V_O near the interfaces of SiO2 on the two polar faces of 4H-SiC, 0.9 Å into the amorphous SiO2 from interface 1, the Si face, (0001), of 4H-SiC against SiO2 by HISS (remark: one site in one model; the same calculation in HSE06 missed its lab check) -> position of the +2/0 charge transition level relative to the valence-band maximum of 4H-SiC 0.67 eV